Calculated properties

Co2Ni (space group I4/mmm) | LDA | calculated E_g: 0.00 eV
CoPt2Rh12 (space group I4/m, tetragonal) | HSE06 | calculated E_g: 0.00 eV
Ba2Au6Ge3 (space group P-62m, hexagonal) | PBEsol | calculated E_g: 0.00 eV
CuZnOS (space group P3m1), (11-20) surface, 10.0 Å film | PBEsol | calculated E_g: 0.00 eV
Hg5Se2Te3 (space group I-4m2), (100) surface, 4.5 Å film | r2SCAN | calculated E_g: 1.25 eV
La2AlSi (010) (space group Amm2, orthorhombic), film 11.2 angstroms in thickness | LDA | calculated E_g: 0.00 eV
Ba2Si (001) (space group Pnma, orthorhombic), film 5.0 angstroms in thickness | HSE12s (remark: doubtful: the gap is so narrow that the bands may be crossed or inverted) | calculated E_g: 0.04 eV
Cu2ZrS3 (001) (space group C2/m, monoclinic), film 12.8 angstroms in thickness | HSE06 | calculated E_g: 1.46 eV
Ca3MnGa3Ge2 (10-10) (space group P-62m, hexagonal), film 12.0 angstroms in thickness | HISS | calculated E_g: 0.00 eV
LaYBi (100) (space group P4/nmm, tetragonal), film 6.9 angstroms in thickness | HSE06 | calculated E_g: 0.00 eV
LaSc5Zn4, (101) slab, with a thickness of about 10 Å, orientation given in the ordered crystal's own axes | HSE06 | calculated E_g: 0.00 eV
MoTlOI4 (space group C2, monoclinic), 2D form, number of layers: 3 | HSE06 (remark: not the ground state) | calculated E_g: 1.05 eV
MgPd3P, (010) film, about 8 Å thick (on the ordered crystal's own axes), with Hg for the outermost Mg | OFR2 | calculated E_g: 0.00 eV
Nb4Co3RuAl2 (space group C2) | optB88-vdW | calculated E_g: 0.00 eV
Li2MgZrSeS3 (space group Pm, monoclinic) | PBEsol | calculated E_g: 0.56 eV
TiZn (space group P4/mmm, tetragonal) | LDA | calculated E_g: 0.00 eV